HSE06 hybrid DFT gives an O vacancy decorated with 2 H near the interface of amorphous SiO₂ on amorphous InGaZnO₄ (model no. 2) (within non-crystalline SiO₂, 0.4 Å from interface no. 1) (remark: one site in one model; shallow levels aren't counted; the passivant doesn't stay bonded at the defect; includes a wider rearrangement of the stack; its depth differs with its charge) a lowest-formation-energy charge state with the Fermi level at the valence band edge of amorphous InGaZnO₄ of 4 e and an equilibrium charge state at E_F = E_C in a-InGaZnO₄ of 2 e.